Computed values

Formula & System & Method & Remark & Result \\
\hline
reaction MoCp(CO)* → Mo(CO)* + (Cp)* on Mo(111) & - & harmonic transition-state theory on optB88-vdW//rev-vdW-DF2 & the same calculation in rev-vdW-DF2 missed its lab check on barriers & log10 k_fwd (s⁻¹) at 200 °C 5.4; log10 k_fwd (s⁻¹) at 300 °C 6.7; log10 k_fwd (s⁻¹) at 400 °C 7.6; log10 of the backward rate constant in site⁻¹ s⁻¹ at 300 °C and unit coverages 8.0 \\
unsupported (101) nanosheet comprising 5 cationic layers of t-HfO2 (P42/nmc) & indexed on a 3.6 × 3.6 × 5.2 Å cell, 1×2 cell, bare & LDA on r2SCAN+rVV10 geometries & not checked against measurements; it may have no barrier to the lower form; only metastable & surface energy per unit area (mean of both faces) 1.46 J m⁻²; E_rel (reference: bulk monoclinic P21/c) 522.5 meV per cation; vacuum-level difference ΔE_vac between the two sides (absolute value) 0.01 eV \\
bcc Mo(110) / Y-terminated C15 Al2Y(111) junction & listed from the bottom up, matched at 23:6 surface cells, strained by up to 1.5%, each crystal's close-packed rows turned from the last one's by 9° & r²SCAN & an idealized interface & interlayer distance, lower Mo to upper Al2Y 2.33 Å; minimum Mo–Al distance across the lower Mo/upper Al2Y interface 2.63 Å; minimum Mo–Y distance across the lower Mo/upper Al2Y interface 2.57 Å \\
rearranged NH2/NH-terminated amorphous Si3N4 after adsorption of 6.9 HCl/nm² & removal of one surface atom as SiCl4(g), 1.16 nm² cell & RPBE//r2SCAN+rVV10 & not checked against measurements; a rebuilt layer, which a real surface needn't reach; an upper bound; one patch of a glass that a learned potential made & E_rem, lowest value among the sites found, any ligands sourced from the surface 2.08 eV \\
an isolated pair of neutral I and Pt atoms & lowest electronic state found, relative to the separate atoms & scalar-relativistic CCSD(T) & not checked against measurements; lacks spin-orbit coupling, which matters here & energy relative to the separated atoms at R = 2 Å -0.112 eV; energy relative to the separated atoms at R = 2.2 Å -2.282 eV \\
alpha-aluminium oxide & Sb-for-Al substitution, charge -3, spin 1/2, about C1 symmetry, nucleus: O with 3 Al at 1.77 to 1.92 Å and 1 Sb at 2.12 Å, 2.12 Å from the atom with the most spin & DD-PBE0 on HSE06 geometries & this charge is never the stable one & isotropic hyperfine interaction with the oxygen-17 nucleus -22.7 MHz; ¹⁷O anisotropic HFCC A_aniso (A∥ = A_iso + 2A_aniso) -6.79 MHz; ¹⁷O quadrupole coupling constant -2.20 MHz; Voronoi spin population of the atom 0.050 electrons \\
alpha-quartz silicon(IV) oxide & Fe-for-Si substitution, net spin 5 μB at charge -1 and 4 μB at charge -2 & r²SCAN & such energies were too low in their lab check & E_opt (vertical), electron photoionization to the conduction band from charge -2 1.33 eV; vertical emission energy for radiative hole capture at charge state -2 5.28 eV \\
low-density amorphous InGaZnO4 (5.53 g/cm³) with an O vacancy & 168-atom sample no. 5 & HSE & a learned potential made the glass; not checked against measurements; corrected for the glass's own relaxation & effective long-range hopping barrier with the deepest site as energy zero, charge +2 1.52 eV \\